[transition-state theory on rev-vdW-DF2//r2SCAN+rVV10] Ru(chd)(CO)3-dosed a-HfO2, 6.7 OH/nm², i.e. Ru(chd)(CO)3 → Ru(chd)(CO)2* + CO, reaction Ru(chd)(CO)2* + H2 → Ru(chd)(CO)(H2)* + CO, lateral cell area 1.19 nm², under 10 Pa of gas (remark: not checked against measurements; one patch of a glass that a learned potential made; with estimated vibrations): log10 of the net turnover frequency in s⁻¹ at 150 °C, neglecting competing reactions = -14.5, log10 of the net turnover frequency in s⁻¹ at 250 °C, neglecting competing reactions = -11.1, log10 of the net turnover frequency in s⁻¹ at 350 °C, neglecting competing reactions = -8.8, log10 of the net turnover frequency in s⁻¹ at 450 °C, neglecting competing reactions = -7.1
[transition-state theory on r2SCAN+rVV10] TiN(111), with a full layer of O in the places of the next N, and H on one O in three, carrying the product of O-H* + MoF6 → O-MoF5* + HF, reaction MoF5* + H2 → MoHF4* + HF, 0.93 nm² cell, gas at 10 Pa (remark: not checked against measurements): log10 of the net turnover frequency in s⁻¹ at 150 °C, neglecting competing reactions = -14.8, log10 of the net turnover frequency in s⁻¹ at 250 °C, neglecting competing reactions = -11.5, log10 of the net turnover frequency in s⁻¹ at 350 °C, neglecting competing reactions = -9.3, log10 of the net turnover frequency in s⁻¹ at 450 °C, neglecting competing reactions = -7.7
[transition-state theory on optB88-vdW//r2SCAN+rVV10] amorphous SiO2 with 4.1 OH/nm², reaction [C7H17NO2Si]H* + Ru(EtCp)2 → [C7H17NO2Si]Ru(EtCp)* + EtCpH (Ru(EtCp)2 = bis(ethylcyclopentadienyl)ruthenium) at a full inhibitor layer of (3-aminopropyl)triethoxysilane (bound by APTES + H* → SiC7H18NO2* + C2H6O; 1.4 per nm²), less one molecule per cell,, lateral cell area 1.45 nm², under 10 Pa of gas (remark: not checked against measurements; an unconfirmed saddle; one patch of a glass that a learned potential made; other bonds change too; the separated products may be too high; the slab has a lower form; with estimated vibrations): log10 of the net turnover frequency in s⁻¹ at 250 °C, neglecting competing reactions = -18.0, log10 of the net turnover frequency in s⁻¹ at 350 °C, neglecting competing reactions = -15.4
[transition-state theory on r2SCAN+rVV10] bare (110) face of tungsten, reaction LaCp3 → C15H14La* + H* (by C-H scission; LaCp3 = tris(cyclopentadienyl)lanthanum) at a full inhibitor layer of (dimethylamino)trimethylsilane (bound by SiMe3(NMe2) → SiC5H14N* + ½ H2; 2.0 per nm²), less one molecule per cell,, lateral cell area 1.48 nm², under 10 Pa of gas (remark: not checked against measurements; a higher saddle may lie on the way; an unconfirmed saddle; with estimated vibrations): log10 of the net turnover frequency in s⁻¹ at 150 °C, neglecting competing reactions = 4.1, log10 of the net turnover frequency in s⁻¹ at 250 °C, neglecting competing reactions = 4.1, log10 of the net turnover frequency in s⁻¹ at 350 °C, neglecting competing reactions = 4.1
[transition-state theory on r2SCAN+rVV10] bare (0001) face of ruthenium, reaction Ru(EtCp)2 → C14H17Ru* + H* (by C-H scission; Ru(EtCp)2 = bis(ethylcyclopentadienyl)ruthenium) at a full inhibitor layer of acetone (bound by acetone → C3H5O* + ½ H2; 4.4 per nm²), lateral cell area 1.57 nm², under 10 Pa of gas (remark: not checked against measurements; a spectator ligand has slipped on or left its metal; an unconfirmed saddle; assumes that the H is carried off; the inhibitors move aside, over an unknown barrier; with estimated vibrations): log10 of the net turnover frequency in s⁻¹ at 150 °C, neglecting competing reactions = -24.7, log10 of the net turnover frequency in s⁻¹ at 250 °C, neglecting competing reactions = -20.3, log10 of the net turnover frequency in s⁻¹ at 350 °C, neglecting competing reactions = -17.2
[transition-state theory on optB88-vdW//r2SCAN+rVV10] bare (111) face of copper, reaction [C6H5N]H* + Ru(EtCp)(NC4H4) → [C6H5N]Ru(NC4H4)* + EtCpH (Ru(EtCp)(NC4H4) = (ethylcyclopentadienyl)(pyrrolyl)ruthenium) at a full inhibitor layer of aniline (bound by aniline → C6H6N* + ½ H2; 5.4 per nm²), less one molecule per cell,, lateral cell area 1.48 nm², under 10 Pa of gas (remark: not checked against measurements; a lower path may exist; from a constrained structure, not a true saddle; the final products' energy is unknown; with estimated vibrations): log10 of the net turnover frequency in s⁻¹ at 150 °C, neglecting competing reactions = -65.5, log10 of the net turnover frequency in s⁻¹ at 250 °C, neglecting competing reactions = -53.1, log10 of the net turnover frequency in s⁻¹ at 350 °C, neglecting competing reactions = -44.7